Simulation summary

Na2Sn2O3 (#155); a calculation of effective masses (r2SCAN on HSE06's structure, without spin-orbit coupling); minimum eigenvalue of the hole effective-mass tensor 0.26 m₀; m_h* along the heaviest direction 1.57 m₀; vertical energy spacing from the valence band edge to the next band below 2.48 eV; minimum CB to CB+1 separation ΔE_min around the CBM 0.16 eV; closest approach in energy of the top valence band to the next lower band around the VBM 2.36 eV; r2SCAN mean effective mass m* of the heavier carrier type 1.36 m₀
RbAuCd4As2 (#166); DFT-r2SCAN; magnetization M 0.0 μB/atom
CoIrB2 (#187); DFT-PBEsol; room-temperature resistivity 9 micro-ohm cm
hexagonal Laves phase Mg2Ir3Si; DFT-r2SCAN; formation energy -0.6 eV per atom
Sr3NbSb3O (#62); r2SCAN+rVV10; magnetization M 0.0 μB/atom
CrB-type scandium monosilicide; r2SCAN+rVV10, for the best-conducting or the mean polarisation; ħω_p of the lowest plasmon (most conductive polarisation or polarisation average) 16.38 eV
Lu3GaZr2F20 (#1); DFT-HSE06; computed bandgap energy 8.4 eV
plutonium trichloride (#176); DFT-r2SCAN; maximum local magnetic moment 4.79 μ_B; saturation magnetic polarisation J_s 0.57 T; energy change from FM to the most stable non-FM ordering 1 meV per magnetic atom
SrLaPt2Sb2 (#187); DFT-PBEsol; formation energy -1.0 eV per atom
RhTeCl (#12); r2SCAN+rVV10, averaged at 300 K; average effective mass of holes 1.54 m₀
Pt3Sn2Se6 (#160); DFT-HSE06; formation energy -0.5 eV per atom
TaIBr3 (Immm); DFT-HSE06; computed bandgap energy 1.9 eV